r2SCAN gives NiPdPtAl [I-4m2] an electrons per atom (filled shells, Al 3p) of 2.2 and a band centre from the Fermi level (filled shells, Al 3p) of -4.38 eV. r2SCAN+rVV10 shifted to the HSE06 gap gives Mg3MnTe4 [Pmn21] a refractive index at 589 nm (along a) of 2.42, a refractive index at 589 nm (along b) of 2.41 and a refractive index at 589 nm (along c) of 2.44.